Calculated properties

ordered Mg₀.₅Cd₀.₅O (space group P3m1) (at the lattice parameters of MgZnO₂) was studied in AM05, where its theoretical VBM–CBM gap equals 0.90 eV.